| formula | space group | method | remark | formation energy [eV per atom] |
|---|---|---|---|---|
| hexagonal AuZn₂Al₆ | No. 189 | HSE06 | - | -0.06 |
| tetragonal ZrMn₂As₂ | No. 139 | TPSS | doubtful: it includes the strain energy of another functional's geometry | -0.43 |
| monoclinic In₃GaP₄ | No. 6 | r2SCAN | - | -0.39 |
| tetragonal TiHfGa₆ | No. 123 | PET-OMat-S (machine-learned potential) | - | -0.34 |
| tetragonal PdAuAgCu | No. 99 | PBEsol | - | -0.08 |
| cubic NbIr₂Al | No. 225 | r2SCAN | - | -0.57 |
| tetragonal Co₄PtAl₅ | No. 123 | WC | doubtful: it includes the strain energy of another functional's geometry | -0.68 |
| orthorhombic SnCGeSi₅ | No. 25 | PET-OMat-S (machine-learned potential) | - | 0.28 |
| orthorhombic Sc₂Ni₈AlIn | No. 71 | MACE-MPA-0 (machine-learned potential) | - | -0.37 |
| hexagonal Ti₄AuC₂Sb | No. 187 | HSE06 | doubtful: it includes the strain energy of another functional's geometry | -0.76 |
| TlMgGaCl6 | P312 | PET-OMat-S (machine-learned potential) | - | -1.52 |
| tetragonal AgHf₂Ti | No. 123 | HSE06 | - | -0.01 |
| tetragonal Pt₂ZnCu₅ | No. 139 | r2SCAN+SOC | - | -0.24 |
| Sc3GaO6 | P-3m1 | LDA | doubtful: it includes the strain energy of another functional's geometry | -3.28 |
| rhombohedral Hf₂TiSe₆ | No. 148 | r2SCAN+D3(BJ)+SOC | doubtful: it includes the strain energy of another functional's geometry | -1.46 |
| orthorhombic Cu₂CdSnS₂Te₂ | No. 42 | PET-OMat-S (machine-learned potential) | - | -0.29 |
| trigonal Li₃AgAu₂At₆ | No. 157 | PBEsol | - | -0.57 |
| Cu2HgPbS4 | I-42m | PET-OMAD-S (machine-learned potential) | - | -0.24 |
| hexagonal FrYS₂ | No. 194 | SCAN+rVV10 | - | -2.17 |
| monoclinic La₄Se₃SPo₂ | No. 8 | r2SCAN | - | -2.13 |
| tetragonal Ti₄RhCu | No. 123 | PBEsol | - | -0.36 |
| monoclinic CdHg₂In₃Sb₃Se₃ | No. 8 | MACE-MPA-0 (machine-learned potential) | - | -0.26 |
| trigonal Mn₂AlSi₂ | No. 164 | RPA@PBEsol | not the ground state; doubtful: it includes the strain energy of another functional's geometry | -0.12 |
| tetragonal Na₂HgTe₂ | No. 139 | r2SCAN | - | -0.71 |
| trigonal HfNb₂S₆ | No. 162 | r2SCAN+D3(BJ) | - | -1.42 |
| tetragonal MgAg₂SiTe₄ | No. 121 | SG4 | - | -0.18 |
| Al6PSb5 | P3m1 | LDA | - | -0.22 |
| triclinic NaAlP₂Se₃S₃ | No. 1 | rVV10 | - | -0.60 |
| orthorhombic Ru₂IrAg | No. 47 | MACE-MPA-0 (machine-learned potential) | - | 0.37 |
| monoclinic BaSr₃Mg₂Sb₄ | No. 8 | PBEsol | - | -0.93 |
| TiRuAu2 | P4/mmm | r2SCAN | - | -0.28 |
| Hg4CdSeTe4 | R3m | PET-OMAD-S (machine-learned potential) | - | -0.19 |